According to LAK on r2SCAN geometries, the nearest metal to an H on metal at an O vacancy holding one H (charge +1) in a-InGaZnO (In:Ga:Zn = 2:1:3) (remark: such values missed their lab check; a learned potential made the glass; some sites include a lasting rearrangement of the glass) has an absolute ⁶⁷Zn C_Q (mean of 10 sites where that metal is Zn) of 19.7 MHz, a lower end of the range of ⁶⁷Zn C_Q magnitudes across 10 sites occupied by zinc of 9.3 MHz, a ⁶⁷Zn C_Q magnitude (max of 10 Zn sites) of 29.4 MHz and a SD (1σ) of abs(C_Q) for ⁶⁷Zn over 10 Zn sites of 6.9 MHz. According to LAK on r2SCAN geometries, the nearest metal to an H on metal at an O vacancy holding two H (charge 0) in a-InGaZnO (In:Ga:Zn = 2:1:2) (remark: such values missed their lab check; a learned potential made the glass; most sites include a lasting rearrangement of the glass) has an absolute ⁶⁷Zn C_Q (mean of 4 sites where that metal is Zn) of 23.6 MHz, a lower end of the range of ⁶⁷Zn C_Q magnitudes across 4 sites occupied by zinc of 12.2 MHz, a ⁶⁷Zn C_Q magnitude (max of 4 Zn sites) of 31.1 MHz and a SD (1σ) of abs(C_Q) for ⁶⁷Zn over 4 Zn sites of 8.2 MHz. At the HSE06 on r2SCAN geometries level, the nearest metal to an H on metal at an O vacancy holding one H (charge +1) in a-InGaZnO (In:Ga:Zn = 1:1:4) (remark: such values missed their lab check; a learned potential made the glass; some sites include a lasting rearrangement of the glass) shows an absolute ⁶⁷Zn C_Q (mean of 9 sites where that metal is Zn) of 20.4 MHz, a lower end of the range of ⁶⁷Zn C_Q magnitudes across 9 sites occupied by zinc of 6.1 MHz, a ⁶⁷Zn C_Q magnitude (max of 9 Zn sites) of 35.6 MHz, a SD (1σ) of abs(C_Q) for ⁶⁷Zn over 9 Zn sites of 8.9 MHz, a magnitude of the ⁷¹Ga quadrupole coupling constant C_Q, averaged over 8 sites where the metal is Ga of 16.3 MHz and a magnitude of the weakest ⁷¹Ga NMR quadrupolar coupling C_Q among 8 such Ga sites of 5.9 MHz. At the DFT-r2SCAN level, the nearest metal to an H on metal at an O vacancy holding one H (charge -1; with two electrons trapped on metals) in a-InGaZnO4 (cooling rate 3 K/ps) (remark: such values missed their lab check; a learned potential made the glass; some sites may ionize in a larger cell; some sites include a lasting rearrangement of the glass; most sites are probably less stable than at charge +1) shows an absolute ⁶⁷Zn C_Q (mean of 14 sites where that metal is Zn) of 21.8 MHz, a lower end of the range of ⁶⁷Zn C_Q magnitudes across 14 sites occupied by zinc of 14.1 MHz, a ⁶⁷Zn C_Q magnitude (max of 14 Zn sites) of 37.6 MHz, a SD (1σ) of abs(C_Q) for ⁶⁷Zn over 14 Zn sites of 7.6 MHz, a site-averaged ⁶⁷Zn quadrupolar coupling magnitude abs(C_Q) over 11 sites bonded to 3 O and 1 H of 21.6 MHz and a site-averaged ⁶⁷Zn quadrupolar coupling magnitude abs(C_Q) over 3 sites bonded to 4 O and 1 H of 22.6 MHz. At the DFT-r2SCAN level, a metal with a share of the trapped electrons at an O vacancy holding one H (charge -1; with two electrons trapped on metals) in amorphous gallium zinc oxide with an atomic Ga:Zn ratio of 1:2 (remark: such values missed their lab check; a learned potential made the glass; some sites may ionize in a larger cell; some sites include a lasting rearrangement of the glass; most sites are probably less stable than at charge +1) shows an absolute ⁶⁷Zn C_Q (mean of 25 sites where that metal is Zn) of 24.6 MHz, a lower end of the range of ⁶⁷Zn C_Q magnitudes across 25 sites occupied by zinc of 12.8 MHz, a ⁶⁷Zn C_Q magnitude (max of 25 Zn sites) of 43.8 MHz, a SD (1σ) of abs(C_Q) for ⁶⁷Zn over 25 Zn sites of 8.8 MHz, an average absolute quadrupolar coupling constant C_Q of Zn-67, 3 sites bonded to 2 O of 41.4 MHz and an average absolute quadrupolar coupling constant C_Q of Zn-67, 21 sites bonded to 3 O of 22.1 MHz. At the HSE06 on r2SCAN geometries level, the nearest metal to an H on metal at an O vacancy holding two H (charge 0) in amorphous In-Ga-Zn oxide (In:Ga:Zn = 1:3:2) (remark: such values missed their lab check; a learned potential made the glass) shows an absolute ⁶⁷Zn C_Q (mean of 4 sites where that metal is Zn) of 20.9 MHz, a lower end of the range of ⁶⁷Zn C_Q magnitudes across 4 sites occupied by zinc of 9.6 MHz, a ⁶⁷Zn C_Q magnitude (max of 4 Zn sites) of 38.9 MHz and a SD (1σ) of abs(C_Q) for ⁶⁷Zn over 4 Zn sites of 13.2 MHz. At the LAK on r2SCAN geometries level, a metal with a share of the trapped electrons at an O vacancy holding one H (charge -1; with two electrons trapped on metals) in amorphous indium zinc oxide with an atomic In:Zn ratio of 1:5 (remark: such values missed their lab check; a learned potential made the glass; most sites may ionize in a larger cell; some sites include a lasting rearrangement of the glass; most sites are probably less stable than at charge +1) shows an absolute ⁶⁷Zn C_Q (mean of 22 sites where that metal is Zn) of 24.1 MHz, a lower end of the range of ⁶⁷Zn C_Q magnitudes across 22 sites occupied by zinc of 11.0 MHz, a ⁶⁷Zn C_Q magnitude (max of 22 Zn sites) of 45.5 MHz, a SD (1σ) of abs(C_Q) for ⁶⁷Zn over 22 Zn sites of 11.0 MHz, an average absolute quadrupolar coupling constant C_Q of Zn-67, 4 sites bonded to 2 O of 41.3 MHz and a site-averaged ⁶⁷Zn quadrupolar coupling magnitude abs(C_Q) over 4 sites bonded to 2 O and 1 H of 27.3 MHz.